Computed values

At the RPBE level, boundary diffusion of the substitutional-S/Ir-site-vacancy pair along the Σ3 (111) symmetric tilt boundary with [1-10] tilt axis in CsCl-type IrAl (remark: not checked against measurements) shows a segregation energy of the defect from the IrAl lattice interior (negative = trapped at the boundary) of -1.43 eV.